First-principles data

According to AM05, Y2BiO2 (I4/mmm) (ε_[100] = +1.5%, uniaxial) has a near-Fermi-level density of states (DOS, window half-width ≈ 0.2 eV) of 0.122 states/eV per atom.